Simulation summary

Lu2SnSe (R-3m)
functional: DFT-PBEsol
direction-averaged resistivity scaling figure of merit (ρ0λ): 26.18 10⁻¹⁶ Ω m²
product of resistivity and electron mean free path in the ab plane: 22.66 10⁻¹⁶ Ω m²
c-axis resistivity scaling figure of merit (ρ0λ): 37.96 10⁻¹⁶ Ω m²
Poisson's ratio (Hill): 0.336
polycrystalline longitudinal sound velocity: 3.267 km/s
aggregate shear-wave velocity VS: 1.625 km/s

Pd₂ZnZr (I4/mmm)
functional: DFT-PBEsol
direction-averaged resistivity scaling figure of merit (ρ0λ): 33.84 10⁻¹⁶ Ω m²
product of resistivity and electron mean free path in the ab plane: 36.64 10⁻¹⁶ Ω m²
c-axis resistivity scaling figure of merit (ρ0λ): 29.34 10⁻¹⁶ Ω m²
Poisson's ratio (Hill): 0.373

ZrAl2Ge (I4/mmm)
functional: DFT-PBEsol
direction-averaged resistivity scaling figure of merit (ρ0λ): 13.79 10⁻¹⁶ Ω m²
product of resistivity and electron mean free path in the ab plane: 15.47 10⁻¹⁶ Ω m²
c-axis resistivity scaling figure of merit (ρ0λ): 11.34 10⁻¹⁶ Ω m²
Poisson's ratio (Hill): 0.232
polycrystalline longitudinal sound velocity: 6.311 km/s
aggregate shear-wave velocity VS: 3.728 km/s

CuPtTi (P6̄m2)
functional: DFT-PBEsol
direction-averaged resistivity scaling figure of merit (ρ0λ): 6.405 10⁻¹⁶ Ω m²
product of resistivity and electron mean free path in the ab plane: 8.008 10⁻¹⁶ Ω m²
c-axis resistivity scaling figure of merit (ρ0λ): 4.573 10⁻¹⁶ Ω m²
Poisson's ratio (Hill): 0.407
polycrystalline longitudinal sound velocity: 4.563 km/s
aggregate shear-wave velocity VS: 1.804 km/s

GaPtScTi (P4mm)
functional: DFT-PBEsol
direction-averaged resistivity scaling figure of merit (ρ0λ): 12.87 10⁻¹⁶ Ω m²
product of resistivity and electron mean free path in the ab plane: 13.95 10⁻¹⁶ Ω m²
c-axis resistivity scaling figure of merit (ρ0λ): 11.13 10⁻¹⁶ Ω m²
Poisson's ratio (Hill): 0.300
polycrystalline longitudinal sound velocity: 4.812 km/s
aggregate shear-wave velocity VS: 2.570 km/s

AuBa₂ (P3̄m1)
functional: DFT-PBEsol
direction-averaged resistivity scaling figure of merit (ρ0λ): 25.00 10⁻¹⁶ Ω m²
product of resistivity and electron mean free path in the ab plane: 25.80 10⁻¹⁶ Ω m²
c-axis resistivity scaling figure of merit (ρ0λ): 23.54 10⁻¹⁶ Ω m²
Poisson's ratio (Hill): 0.298
polycrystalline longitudinal sound velocity: 1.969 km/s
aggregate shear-wave velocity VS: 1.056 km/s

AgGaPdPt (P4mm)
functional: DFT-PBEsol
direction-averaged resistivity scaling figure of merit (ρ0λ): 11.45 10⁻¹⁶ Ω m²
product of resistivity and electron mean free path in the ab plane: 13.00 10⁻¹⁶ Ω m²
c-axis resistivity scaling figure of merit (ρ0λ): 9.253 10⁻¹⁶ Ω m²
Poisson's ratio (Hill): 0.356
polycrystalline longitudinal sound velocity: 4.316 km/s
aggregate shear-wave velocity VS: 2.042 km/s

SbTaZn₂ (I4̄m2)
functional: DFT-PBEsol
direction-averaged resistivity scaling figure of merit (ρ0λ): 37.06 10⁻¹⁶ Ω m²
product of resistivity and electron mean free path in the ab plane: 36.88 10⁻¹⁶ Ω m²
c-axis resistivity scaling figure of merit (ρ0λ): 37.43 10⁻¹⁶ Ω m²
Poisson's ratio (Hill): 0.266
polycrystalline longitudinal sound velocity: 4.605 km/s
aggregate shear-wave velocity VS: 2.600 km/s

AlBa₂Si (R3m)
functional: DFT-PBEsol
direction-averaged resistivity scaling figure of merit (ρ0λ): 16.82 10⁻¹⁶ Ω m²
product of resistivity and electron mean free path in the ab plane: 13.45 10⁻¹⁶ Ω m²
c-axis resistivity scaling figure of merit (ρ0λ): 33.71 10⁻¹⁶ Ω m²
Poisson's ratio (Hill): 0.297

CuGaNiSr (R3m)
functional: DFT-PBEsol
direction-averaged resistivity scaling figure of merit (ρ0λ): 11.29 10⁻¹⁶ Ω m²
product of resistivity and electron mean free path in the ab plane: 8.570 10⁻¹⁶ Ω m²
c-axis resistivity scaling figure of merit (ρ0λ): 30.89 10⁻¹⁶ Ω m²
Poisson's ratio (Hill): 0.302
polycrystalline longitudinal sound velocity: 4.245 km/s
aggregate shear-wave velocity VS: 2.262 km/s

BCuPt₂ (P3̄m1)
functional: DFT-r2SCAN
direction-averaged resistivity scaling figure of merit (ρ0λ): 15.60 10⁻¹⁶ Ω m²
product of resistivity and electron mean free path in the ab plane: 18.95 10⁻¹⁶ Ω m²
c-axis resistivity scaling figure of merit (ρ0λ): 11.53 10⁻¹⁶ Ω m²
Poisson's ratio (Hill): 0.402
polycrystalline longitudinal sound velocity: 4.110 km/s
aggregate shear-wave velocity VS: 1.662 km/s

AsHf₂ (I4/mmm)
functional: DFT-PBEsol
direction-averaged resistivity scaling figure of merit (ρ0λ): 12.47 10⁻¹⁶ Ω m²
product of resistivity and electron mean free path in the ab plane: 18.10 10⁻¹⁶ Ω m²
c-axis resistivity scaling figure of merit (ρ0λ): 7.692 10⁻¹⁶ Ω m²
Poisson's ratio (Hill): 0.294
polycrystalline longitudinal sound velocity: 4.139 km/s
aggregate shear-wave velocity VS: 2.237 km/s

Ni₂RuW (I4̄m2)
functional: DFT-PBEsol
direction-averaged resistivity scaling figure of merit (ρ0λ): 9.849 10⁻¹⁶ Ω m²
product of resistivity and electron mean free path in the ab plane: 11.41 10⁻¹⁶ Ω m²
c-axis resistivity scaling figure of merit (ρ0λ): 7.728 10⁻¹⁶ Ω m²
Poisson's ratio (Hill): 0.323
polycrystalline longitudinal sound velocity: 5.797 km/s
aggregate shear-wave velocity VS: 2.967 km/s

AgSnTi (P6₃/mmc)
functional: DFT-PBEsol
direction-averaged resistivity scaling figure of merit (ρ0λ): 23.53 10⁻¹⁶ Ω m²
product of resistivity and electron mean free path in the ab plane: 45.21 10⁻¹⁶ Ω m²
c-axis resistivity scaling figure of merit (ρ0λ): 12.01 10⁻¹⁶ Ω m²
Poisson's ratio (Hill): 0.332
polycrystalline longitudinal sound velocity: 4.576 km/s
aggregate shear-wave velocity VS: 2.293 km/s

AlMg₂Sn (I4/mmm)
functional: DFT-PBEsol
direction-averaged resistivity scaling figure of merit (ρ0λ): 8.007 10⁻¹⁶ Ω m²
product of resistivity and electron mean free path in the ab plane: 7.401 10⁻¹⁶ Ω m²
c-axis resistivity scaling figure of merit (ρ0λ): 9.573 10⁻¹⁶ Ω m²
Poisson's ratio (Hill): 0.328
polycrystalline longitudinal sound velocity: 4.491 km/s
aggregate shear-wave velocity VS: 2.272 km/s

LuN₂Ti (R3̄m)
functional: DFT-PBEsol
direction-averaged resistivity scaling figure of merit (ρ0λ): 10.46 10⁻¹⁶ Ω m²
product of resistivity and electron mean free path in the ab plane: 11.13 10⁻¹⁶ Ω m²
c-axis resistivity scaling figure of merit (ρ0λ): 9.342 10⁻¹⁶ Ω m²
Poisson's ratio (Hill): 0.203
polycrystalline longitudinal sound velocity: 7.044 km/s
aggregate shear-wave velocity VS: 4.302 km/s

ScVN2 (R-3m)
functional: DFT-PBEsol
direction-averaged resistivity scaling figure of merit (ρ0λ): 11.29 10⁻¹⁶ Ω m²
product of resistivity and electron mean free path in the ab plane: 9.643 10⁻¹⁶ Ω m²
c-axis resistivity scaling figure of merit (ρ0λ): 17.17 10⁻¹⁶ Ω m²
Poisson's ratio (Hill): 0.216
polycrystalline longitudinal sound velocity: 9.925 km/s
aggregate shear-wave velocity VS: 5.970 km/s

CaNPt (P4/mmm)
functional: optB88-vdW
direction-averaged resistivity scaling figure of merit (ρ0λ): 12.25 10⁻¹⁶ Ω m²
product of resistivity and electron mean free path in the ab plane: 155.1 10⁻¹⁶ Ω m²
c-axis resistivity scaling figure of merit (ρ0λ): 4.311 10⁻¹⁶ Ω m²
Poisson's ratio (Hill): 0.283
polycrystalline longitudinal sound velocity: 4.793 km/s
aggregate shear-wave velocity VS: 2.636 km/s

ordered Mg₀.₅Zn₀.₅Au (P4/mmm)
functional: DFT-PBEsol
direction-averaged resistivity scaling figure of merit (ρ0λ): 8.941 10⁻¹⁶ Ω m²
product of resistivity and electron mean free path in the ab plane: 9.099 10⁻¹⁶ Ω m²
c-axis resistivity scaling figure of merit (ρ0λ): 8.640 10⁻¹⁶ Ω m²
Poisson's ratio (Hill): 0.382
polycrystalline longitudinal sound velocity: 3.517 km/s
aggregate shear-wave velocity VS: 1.537 km/s

CaSr₂Zn (P4mm)
functional: DFT-PBEsol
direction-averaged resistivity scaling figure of merit (ρ0λ): 22.36 10⁻¹⁶ Ω m²
product of resistivity and electron mean free path in the ab plane: 23.17 10⁻¹⁶ Ω m²
c-axis resistivity scaling figure of merit (ρ0λ): 20.90 10⁻¹⁶ Ω m²
Poisson's ratio (Hill): 0.226
polycrystalline longitudinal sound velocity: 3.436 km/s
aggregate shear-wave velocity VS: 2.045 km/s

BaCu₂Ni (R3̄m)
functional: DFT-PBEsol
direction-averaged resistivity scaling figure of merit (ρ0λ): 13.71 10⁻¹⁶ Ω m²
product of resistivity and electron mean free path in the ab plane: 10.93 10⁻¹⁶ Ω m²
c-axis resistivity scaling figure of merit (ρ0λ): 27.89 10⁻¹⁶ Ω m²
Poisson's ratio (Hill): 0.333

Rh₂SrZn (R3̄m)
functional: optPBE-vdW
direction-averaged resistivity scaling figure of merit (ρ0λ): 25.70 10⁻¹⁶ Ω m²
product of resistivity and electron mean free path in the ab plane: 17.91 10⁻¹⁶ Ω m²
c-axis resistivity scaling figure of merit (ρ0λ): 197.1 10⁻¹⁶ Ω m²
Poisson's ratio (Hill): 0.324

LaNiPtSn (R3m)
functional: DFT-PBEsol
direction-averaged resistivity scaling figure of merit (ρ0λ): 13.55 10⁻¹⁶ Ω m²
product of resistivity and electron mean free path in the ab plane: 10.80 10⁻¹⁶ Ω m²
c-axis resistivity scaling figure of merit (ρ0λ): 27.53 10⁻¹⁶ Ω m²
Poisson's ratio (Hill): 0.344
polycrystalline longitudinal sound velocity: 3.675 km/s
aggregate shear-wave velocity VS: 1.793 km/s

CNbTi (R3m)
functional: DFT-PBEsol
direction-averaged resistivity scaling figure of merit (ρ0λ): 10.05 10⁻¹⁶ Ω m²
product of resistivity and electron mean free path in the ab plane: 11.29 10⁻¹⁶ Ω m²
c-axis resistivity scaling figure of merit (ρ0λ): 8.237 10⁻¹⁶ Ω m²
Poisson's ratio (Hill): 0.416

Ag₂LaMg (R3̄m)
functional: DFT-PBEsol
direction-averaged resistivity scaling figure of merit (ρ0λ): 11.34 10⁻¹⁶ Ω m²
product of resistivity and electron mean free path in the ab plane: 9.503 10⁻¹⁶ Ω m²
c-axis resistivity scaling figure of merit (ρ0λ): 18.48 10⁻¹⁶ Ω m²
Poisson's ratio (Hill): 0.332
polycrystalline longitudinal sound velocity: 3.623 km/s
aggregate shear-wave velocity VS: 1.819 km/s

CuRh₂W (I4/mmm)
functional: DFT-PBEsol
direction-averaged resistivity scaling figure of merit (ρ0λ): 10.13 10⁻¹⁶ Ω m²
product of resistivity and electron mean free path in the ab plane: 12.52 10⁻¹⁶ Ω m²
c-axis resistivity scaling figure of merit (ρ0λ): 7.331 10⁻¹⁶ Ω m²
Poisson's ratio (Hill): 0.320
polycrystalline longitudinal sound velocity: 5.634 km/s
aggregate shear-wave velocity VS: 2.902 km/s

ordered WGe₀.₅Si₁.₅ (P4mm)
functional: DFT-PBEsol
direction-averaged resistivity scaling figure of merit (ρ0λ): 44.68 10⁻¹⁶ Ω m²
product of resistivity and electron mean free path in the ab plane: 50.25 10⁻¹⁶ Ω m²
c-axis resistivity scaling figure of merit (ρ0λ): 36.58 10⁻¹⁶ Ω m²
Poisson's ratio (Hill): 0.171
polycrystalline longitudinal sound velocity: 6.666 km/s
aggregate shear-wave velocity VS: 4.202 km/s

AuCuMg₂ (P4/mmm)
functional: DFT-PBEsol
direction-averaged resistivity scaling figure of merit (ρ0λ): 8.992 10⁻¹⁶ Ω m²
product of resistivity and electron mean free path in the ab plane: 9.005 10⁻¹⁶ Ω m²
c-axis resistivity scaling figure of merit (ρ0λ): 8.966 10⁻¹⁶ Ω m²
Poisson's ratio (Hill): 0.324
polycrystalline longitudinal sound velocity: 4.073 km/s
aggregate shear-wave velocity VS: 2.081 km/s

B₂MgRh₂ (I4/mmm), lattice parameters set to MgCo₂B₂ values
functional: DFT-PBEsol
remark: doubtful: two programs disagree under PBEsol
direction-averaged resistivity scaling figure of merit (ρ0λ): 15.71 10⁻¹⁶ Ω m²
product of resistivity and electron mean free path in the ab plane: 12.83 10⁻¹⁶ Ω m²

ordered Hf₀.₅Zr₀.₅Ag (P4mm)
functional: DFT-PBEsol
direction-averaged resistivity scaling figure of merit (ρ0λ): 13.04 10⁻¹⁶ Ω m²
product of resistivity and electron mean free path in the ab plane: 11.84 10⁻¹⁶ Ω m²
c-axis resistivity scaling figure of merit (ρ0λ): 16.37 10⁻¹⁶ Ω m²
Poisson's ratio (Hill): 0.307
polycrystalline longitudinal sound velocity: 4.377 km/s
aggregate shear-wave velocity VS: 2.308 km/s

Ti2ZnSn (I-4m2)
functional: DFT-PBEsol
direction-averaged resistivity scaling figure of merit (ρ0λ): 26.44 10⁻¹⁶ Ω m²
product of resistivity and electron mean free path in the ab plane: 31.36 10⁻¹⁶ Ω m²
c-axis resistivity scaling figure of merit (ρ0λ): 20.13 10⁻¹⁶ Ω m²
Poisson's ratio (Hill): 0.347

CuNi₂Si (I4/mmm)
functional: DFT-PBEsol
direction-averaged resistivity scaling figure of merit (ρ0λ): 7.861 10⁻¹⁶ Ω m²
product of resistivity and electron mean free path in the ab plane: 10.19 10⁻¹⁶ Ω m²
c-axis resistivity scaling figure of merit (ρ0λ): 5.395 10⁻¹⁶ Ω m²
Poisson's ratio (Hill): 0.359
polycrystalline longitudinal sound velocity: 6.171 km/s
aggregate shear-wave velocity VS: 2.890 km/s